DFT results

crystal & space group & case & theory & remark & result \\
\hline
hexagonal close-packed zirconium(10-10) & - & 5.5 Å thin film & PBEsol & - & DOS within ~0.4 eV of EF 1.780 states/eV per atom \\
V4Fe4Bi3Sb & P-43m & - & SevenNet-0 (machine-learned potential) & - & formation energy from the elements 0.17 eV/atom \\
rhombohedral AgHf2N3 & No. 166 & - & PET-OMAD-S (machine-learned potential) & - & lowest zone-center optical phonon frequency (negative if imaginary) 66.80 cm^-1 \\
AlP (aluminum phosphide) & - & thin (110)-oriented layer, ≈10-Å-thick layer & HSE06 & - & calculated direct band gap 2.006 eV \\
monoclinic HfTaSe3Te & No. 6 & Te_{Se}^{0} (site 4 of 6), calculated in a cell of 24 atoms & r2SCAN+D3(BJ) & - & DOS within ~0.4 eV of EF 0.401 states/eV per atom \\
trigonal Ga2AlP2As & No. 156 & - & r2SCAN0 & - & calculated largest energy gap near the Fermi level 2.872 eV; calculated HOMO-LUMO energy gap ΔEHL 2.872 eV \\
γ-InSe & R3m & Sn substituting for In (site 1 of 2), 1 in 14 & SevenNet-l3i5+D3(BJ) (machine-learned potential) & - & energy of substitution 0.27 eV \\
monoclinic ordered Sn0.1Si0.4Ge0.5 & No. 8 & Ga_{Si} (site 3 of 4), 1 of 12 replaced & LDA & - & unit-cell parameter a 13.19 angstrom; unit-cell edge length b 3.954 angstrom; lattice constant c 9.737 angstrom; average distance from the impurity site to the 4 nearest atoms 2.415 angstrom; relative change in mean atomic volume 0.384 % \\
trigonal SrAl2Si2 & No. 164 & - & PBE & - & DOS within ~0.4 eV of EF 0.142 states/eV per atom \\
orthorhombic Ga (gallium) & No. 64 & (010) surface, 3.9 Å thin film & r2SCAN & doubtful & DOS within ~0.2 eV of EF 0.340 states/eV per atom \\
orthorhombic TiNbSi4(110) & No. 22 & 8.3 Å thin film & PBEsol & - & mean NN distance 2.497 angstrom; slab thickness between the outermost nuclei 7.486 angstrom; smallest interatomic separation 2.439 angstrom \\
trigonal ordered Cd0.5Zn0.5Se0.5Te0.5 & No. 156 & - & r2SCAN & - & cell volume per atom 28.6 Å³ per atom \\